In experiments on Co (Fm-3m), the saturation moment per atom is 1.7 μB (close-packed cubic). When Co (space group Fm-3m) is calculated with PBEsol, the net magnetization is 1.59 μ_B/atom.

We ran LDA on a 2D slab of monoclinic HfTiS₂Se₂ (space group P2/m, no. 10) (thickness 1 layer) and found that its work function is 5.73 eV.

We ran AM05 on neutral antisite Cd on the Sr sublattice (Cd_Sr) in orthorhombic sodium strontium cadmium antimonide Na₂SrCdSb₂ (space group Pmc2₁, no. 26) (supercell size: 24 atoms, reference: pure elements) (remark: doubtful: it includes the strain energy of another functional's geometry) and found that its defect formation energy is 2.49 eV.

As measured, BN (cubic, F-43m) has an electron affinity of -0.3 eV. We ran r2SCAN+rVV10 on a 2D slab of hexagonal boron nitride (space group P6̄m2, no. 187) (2 monolayers) (remark: doubtful) and found that its electron affinity (EA) is 1.02 eV.

We ran PET-MAD-S 1.6 (machine-learned potential) on the (100) surface of orthorhombic titanium tantalum sulfide TiTaS₂ (space group Imm2, no. 44) (film thickness 6.6 Å) and found that its specific surface energy is 1.47 J/m2.

We ran MACE-MPA-0 (machine-learned potential) on monoclinic Ta₃SeS₃ (space group Cm, no. 8) and found that its bulk modulus B0 is 116 GPa.

When the (100) surface of Hf4N3 (space group I4/mmm) (11.2 Å film) is calculated with PBEsol, the work function is 2.85 eV.

When a neutral interstitial O atom (Oᵢ) in tetragonal gallium aluminum nitride Ga₂AlN₃ (space group I4̄m2, no. 119) (periodic cell with 30 atoms) is calculated with PBE, the largest host-atom relaxation distance is 0.616 angstrom.

We ran HSE06@PBE on C substituting for N in AlBN2 (space group P-4m2) (1 in 16) (remark: doubtful) and found that its calculated widest band gap in the vicinity of the Fermi level is 1.815 eV.

When a (110) film of InAs (about 13 Å thick, with P for the outermost As) is calculated with PBE, the ionization potential (IP) is 4.98 eV.

When the (010) surface of orthorhombic intermetallic Fe₃Co (space group Cmmm, no. 65) (film thickness 6.0 Å) is calculated with r2SCAN (remark: doubtful: it includes the strain energy of another functional's geometry), the specific surface energy is 2.58 J/m2.

We ran PBE+D3(BJ) on Pb incorporated on the Ga sublattice (Pb_Ga) in trigonal copper gallium aluminum oxide Cu₂GaAlO₄ (space group P3̄m1, no. 164) (sublattice concentration 1/4) (remark: doubtful: it includes the strain energy of another functional's geometry) and found that its substitutional energy is 4.88 eV.

Experiment gives bulk NiTi (martensite, P21/m) a band gap of 0 eV (metallic, no gap). We ran PBEsol on the (010) surface of NiTi martensite (film thickness 6.0 Å) and found that its calculated band gap is 0.00 eV.

We ran PBE on In incorporated on the Hg sublattice (In_Hg) (next to 3 S and 1 Se) in rhombohedral Cd₂Hg₂S₃Se (space group R3m, no. 160) (sublattice concentration 1/8) and found that its a is 4.279 angstrom, its unit-cell edge length c is 41.74 angstrom, its average of the 4 shortest interatomic distances from the doping site is 2.583 angstrom and its relative change in volume per atom is 0.776 %.

When the (010) surface of baddeleyite (zirconium oxide) (film thickness 5.2 Å) is calculated with PBE, the average nearest-neighbor distance is 1.974 angstrom, the slab thickness d between the centres of the outermost atoms is 4.146 angstrom and the shortest nearest-neighbor distance is 1.928 angstrom.

When Si incorporated on the Al sublattice (Si_Al) in monoclinic nickel aluminum fluoride NiAlF₅ (space group C2/m, no. 12) (sublattice concentration 1/4) is calculated with PBEsol, the calculated widest band gap in the vicinity of the Fermi level is 1.754 eV.

When GaAl3PAs3 (space group R3m) is calculated with PBE, the a is 4.016 angstrom and the unit-cell edge length c is 39.34 angstrom.

We ran PW91 on monoclinic titanium tantalum vanadium oxide TiTaV₂O₈ (space group P2/m, no. 10) and found that its calculated band gap is 0.00 eV.

When a 2D slab of monoclinic NbS₂Cl₂ (space group C2/m, no. 12) (2 monolayers) is calculated with optB88-vdW, the electron affinity (EA) is 4.22 eV.

When the (010) surface of SnGe2SeTe2 (space group Cm) (4.2 Å film) is calculated with r2SCAN, the calculated band gap is 0.67 eV.

We ran GFN1-xTB (tight binding) on monoclinic WHfMo₂S₅Se₃ (space group Pm, no. 6) (remark: doubtful: it relaxed to a cell whose proportions differ from the given one's by over 8%) and found that its calculated band gap is 0.20 eV.

We ran PBEsol on orthorhombic titanium vanadium oxide TiVO₄ (space group Cmmm, no. 65) and found that its a is 6.440 angstrom, its lattice parameter b is 6.501 angstrom, its unit-cell edge length c is 2.875 angstrom, its density is 4.492 g/cm3, its average nearest-neighbor distance is 1.919 angstrom and its shortest nearest-neighbor distance is 1.909 angstrom.

We ran r2SCAN on the (112̄0) surface of hexagonal tantalum niobium carbide TaNbC₂ (space group P6̄m2, no. 187) (film thickness 4.5 Å) and found that its density of states N(E) averaged over approximately EF ± 0.2 eV is 0.558 states/eV per atom.

When the (001) surface of beta-Ga2O3 (space group C2/m) (11.3 Å film) is calculated with PBEsol, the ionization potential (IP) is 6.83 eV.